Q: What does vdW-DF2 give for hexafluoroacetylacetone (enol) adsorbed on Ru(0001), with a quarter layer of O in hcp hollows (2×2) (coverage 0.99 per nm², intact)?
A: The d_min(C_ads-Ru_surf) is 2.22 Å.